{"compound": "ZnHfN₂", "space_group": "P3m1", "method": "HSE", "ΔH_f [eV per atom]": -1.06}
{"compound": "ordered Hf₀.₂₅Ti₀.₇₅O₂", "space_group": "P4̄m2", "method": "r²SCAN+U", "ΔH_f [eV per atom]": -3.42}
{"compound": "Li₂NiSn", "space_group": "F4̄3m", "method": "r²SCAN+rVV10", "ΔH_f [eV per atom]": -0.32}
{"compound": "Ta₆V₁₃WS₃₈", "space_group": "P3̄", "method": "r²SCAN", "ΔH_f [eV per atom]": -1.11}
{"compound": "Sr2MgWO6", "space_group": "I4/m", "method": "r²SCAN+rVV10", "ΔH_f [eV per atom]": -3.09}
{"compound": "V₂Mn", "space_group": "P3̄m1", "method": "r²SCAN", "ΔH_f [eV per atom]": -0.08}
{"compound": "FeCoNi₂", "space_group": "P4/mmm", "method": "r²SCAN", "ΔH_f [eV per atom]": -0.10}
{"compound": "ZnO", "space_group": "P42/mnm", "method": "r²SCAN", "ΔH_f [eV per atom]": -1.60, "experiment": "ZnO (wurtzite, P63mc): formation enthalpy = -350 kJ/mol, or -1.81 eV/atom (300 K)"}
{"compound": "NaYGaSbO₆", "space_group": "Pc", "method": "r²SCAN+rVV10", "ΔH_f [eV per atom]": -2.43}
{"compound": "MgAl₆SiAs₈", "space_group": "P4̄2₁m", "method": "r²SCAN", "ΔH_f [eV per atom]": -0.57}
{"compound": "Mn₂Pd₆B", "space_group": "Fm3̄m", "method": "r²SCAN", "ΔH_f [eV per atom]": -0.45}
{"compound": "Sr₂Sn", "space_group": "Fm3̄m", "method": "r²SCAN", "ΔH_f [eV per atom]": -0.74}
{"compound": "TiCr₂B₄", "space_group": "Immm", "method": "r²SCAN", "ΔH_f [eV per atom]": -0.67}
{"compound": "CsTi₉Sb₆Te₆", "space_group": "P3̄1m", "method": "r²SCAN+rVV10", "ΔH_f [eV per atom]": -0.73}
{"compound": "Ca₇AgZn₈O₁₆", "space_group": "Pm", "method": "r²SCANh", "ΔH_f [eV per atom]": -2.18}
{"compound": "ScIn₇O₁₂", "space_group": "R3", "method": "r²SCAN", "ΔH_f [eV per atom]": -2.07}